Computed values

According to r2SCAN+rVV10, C1 Cs2 I18 Zr7 in R$\bar{3}$ has a shortest Zr–C bond length of 2.28 Å, a shortest Zr–I bond length of 2.88 Å and a shortest Cs–I bond length of 4.02 Å.
At the DFT-r2SCAN level, Nb3 Ta8 in C2/m shows a stiffness coefficient c$_{11}$ of 276 GPa, a stiffness coefficient c$_{12}$ of 156 GPa, a stiffness coefficient c$_{13}$ of 154 GPa, a stiffness coefficient c$_{22}$ of 272 GPa, a stiffness coefficient c$_{23}$ of 159 GPa and a stiffness coefficient c$_{33}$ of 272 GPa.
At the DFT-r2SCAN level, La4 Rh3 Zn1 in Pmm2 shows an electric field gradient (EFG) V$_{zz}$ at zinc nuclei of 6.26 ×10²¹ V/m², an EFG asymmetry parameter η at the Zn site of 0.50, a magnitude of the Zn quadrupole coupling constant of 18.5 MHz and a position of the highest-frequency peak in the zinc NQR spectrum of 5.31 MHz.
According to DFT-r2SCAN, Al1 Pt1 Zr2 in Amm2 has a Drude plasma frequency of 3.67 eV, an rms electron group velocity at E$_{F}$ of 3.25 ×10⁵ m/s, a ρλ of 12.8 ×10⁻¹⁶ Ω m², a lowest plasma frequency ω$_{p}$ of 2.97 eV, a maximum plasma frequency of 4.49 eV and an electrical resistivity times electron mean free path (ρ·λ) for transport along the best axis of 9.23 ×10⁻¹⁶ Ω m².